Formula; Symmetry; Case; Method; Remark; Defect formation energy [eV]
Mg2 O8 Ti3; P6_3mc; Vac_Mg⁰ center (6-fold site), 26-atom cell, from the pure elements; DFT-PBEsol; -; 9.53
zinc metavanadate (ZnV2O6); C2; neutral vanadium-on-Zn antisite, 36-atom cell, from the pure elements; AM05; doubtful: it includes the strain energy of another functional's geometry; -1.76
hexagonal WO3; P6/mmm; neutral O vacancy (site 2 of 2), 24-atom cell, W-rich; DFT (r2SCAN); -; 1.32
Mg2 O3 Zn1; P2_1/m; Vac_Zn⁰ center, 24-atom cell, from the pure elements; optB88-vdW; doubtful: it includes the strain energy of another functional's geometry; 5.61
wurtzite boron nitride; -; Vac_N⁰ center, under +1.5% of biaxial strain in the (0001) plane, 36-atom cell, B-rich; DFT-PBE; doubtful: it includes the strain energy of another functional's geometry; 5.45
potassium metaniobate (KNbO3); Amm2; Li_i⁰ center, 30-atom cell, from the pure elements; DFT (LDA); doubtful: it includes the strain energy of another functional's geometry; -0.94
C2 Si1 W1; P3m1; Si_C⁰ center (next to 4 Si), 32-atom cell, from the pure elements; PET-OMAD-S (machine-learned potential); -; 2.82
Mo1 Se3 Ta1 Te1; P3m1; O_i⁰ center, 24-atom cell, from the pure elements; rVV10; -; -1.65
Li1 Na2 O4 Sb1; P-6m2; Vac_O⁰ center (next to 1 Sb), under -1% of biaxial strain in the (0001) plane (on the ordered crystal's own axes), 32-atom cell, from the pure elements; DFT-PBEsol; -; 1.26
tetragonal Zn2Mg6BN; P4/mmm, #123; neutral boron antisite on the zinc site, 40-atom simulation cell, with respect to the elemental phases; r2SCAN+rVV10; doubtful; 1.59
TaWS2Se2; P3m1; neutral S vacancy (next to 3 W), 24-atom cell, from the pure elements; PET-OMat-S (machine-learned potential); doubtful: it includes the strain energy of another functional's geometry; 3.41
SbSeI; Pnma; neutral Se vacancy, 24-atom cell, from the pure elements; PBE+D3(BJ); -; 1.47
Ag2 K2 Se1 Te1; P4mm; Vac_K⁰ center (next to 4 Ag, 4 Se and 1 Te), 24-atom cell, from the pure elements; PBE+D4; doubtful: it includes the strain energy of another functional's geometry; 1.99
Cd2Hg3Se2Te3; Cm; neutral F interstitial, 30-atom cell, from the pure elements; SevenNet-l3i5 (machine-learned potential); -; -2.41
inverse Heusler Mn2RuSi; -; Vac_Si⁰ center, 32-atom cell, from the pure elements; DFT-PBEsol; doubtful; 4.44
Li2Ag4SnGe; R-3m; neutral Li-on-Ge antisite, 32-atom cell, from the pure elements; DFT-PBE; doubtful: it includes the strain energy of another functional's geometry; -0.42
Nb1 O5 Ta1; P2_1/m; Vac_O⁰ center (site 3 of 4), 28-atom cell, from the pure elements; SevenNet-l3i5 (machine-learned potential); -; 5.74
Ga2 In2 S2 Se1 Te1; P31m; Vac_Ga⁰ center (site 4 of 4), 24-atom cell, from the pure elements; PET-OMat-S (machine-learned potential); doubtful: it includes the strain energy of another functional's geometry; 2.23
dhcp palladium; -; Vac_Pd⁰ center (site 1 of 2), 36-atom cell, from the pure elements; GFN1-xTB (tight binding); -; 0.86
sinoite (disilicon dinitride oxide); -; Vac_Si⁰ center, 30-atom cell, from the pure elements; DFT-PBEsol; doubtful: it includes the strain energy of another functional's geometry; 13.09
ordered In0.6Ga0.4As; Cm; Ga_In⁰ center (site 2 of 3), 30-atom cell, from the pure elements; DFT (LDA); doubtful: it includes the strain energy of another functional's geometry; -0.14
Nb1 S2 Se2 W1; P-6m2; Vac_W⁰ center, 24-atom cell, from the pure elements; PBE+D3(BJ); -; 4.67
C15b Laves phase CaMgNi4; -; Ni_Mg⁰ center, 24-atom cell, from the pure elements; DFT-PBEsol; -; 1.49
Hf3CN2; P21/m; neutral C vacancy, 24-atom cell, from the pure elements; DFT (r2SCAN); -; 2.57